At the GGA-PBE level, BaPbO$_3$ (Imma) (under biaxial strain of +2.4% in the (001) plane) shows a longest O bond length in the first coordination shell of 2.259 Å and a perpendicular strain ε$_⊥$ along the (001) normal of -1.665 %.